DFT results

ScHfAg, (001) film, about 12 Å thick ({001} on the underlying tetragonal axes), with Li for the outermost Sc; hybrid DFT (HSE06); theoretical Eg 0.00 eV
InAl3AsSb3 (#6); DFT (r2SCAN); lattice parameter a 7.522 angstrom; b lattice parameter 4.340 angstrom; lattice parameter c 7.548 angstrom
LaTaN2O (#26), S substituting for N (S(N)) (4-fold site), site fraction 1/16; rev-vdW-DF2; theoretical width of the largest electronic gap close to EF 1.088 eV; theoretical occupied-unoccupied gap 0.000 eV [experiment: undoped LaTaN2O (perovskite): optical gap 2.0 eV (powder, from absorption onset wavelength, diffuse reflectance)]
HgSbAs (P3m1), Bi substituting for Sb, 1 in 9; DFT (PBEsol); substitution energy 0.05 eV